{"formula": "La₄Ir₂Te", "sg": "#166", "xc": "r2SCAN+rVV10", "Drude plasma energy ħΩ_p [eV]": 1.47, "RMS Fermi velocity [×10⁵ m/s]": 2.51, "ρ_0 × λ [×10⁻¹⁶ Ω m²]": 62.6, "lowest Drude plasma frequency [eV]": 1.12, "maximum plasma frequency [eV]": 1.62, "ρ × λ (best axis) [×10⁻¹⁶ Ω m²]": 52.2}
{"formula": "Y4Bi2S9", "sg": "P-3c1", "xc": "r2SCAN+rVV10", "pressure coefficient of the band gap dE_g/dP [meV/GPa]": -29.1, "computed slope of E_g versus the natural logarithm of volume [eV]": 2.12, "computed direct band gap deformation potential ∂E_g,dir/∂ln V [eV]": 1.80, "bulk modulus of elasticity [GPa]": 72.9}